Formula & Space group & Theory & Remark & Computed E_gap [eV] \\
\hline
C14H8ClCrHgNO3 & P21 & HSE06 & - & 3.3 \\
Sn2CrO5 & P-1 & HSE06 & - & 0.1 \\
CrMgF5 & P212121 & HSE06 & - & 5.3 \\
Sn6Co7Y4 & Im-3m & r2SCAN & - & 0.0 \\
Mn8WTa3 & P1 & r2SCAN & - & 0.0 \\
VAt2Cl & Cmcm & HSE06 & - & 0.8 \\
Cs2S & Pnma & HSE06 & - & 3.3 \\
Cs3PuO4(OH)2·3H2O & C2/c & HSE06 & - & 3.8 \\
HfNbCu2Sn4 & P4mm & r2SCAN & - & 0.0 \\
UCuRbTe3 & Cmcm & HSE06 & - & 1.6 \\
CdSr & Pm-3m & r2SCAN & - & 0.0 \\
HoPm3Rb4S8 & R-3m & HSE06 & 4f levels left out & 3.1 \\
Na3Eu2B3O9 & Amm2 & r2SCAN & - & 0.4 \\
Pd2CuNaF8 & P-1 & HSE06 & - & 1.0 \\
Pt4Ac2LiSi3 & P-4m2 & r2SCAN & - & 0.0 \\
Ag2Ba8Ge & Cm & r2SCAN & - & 0.0 \\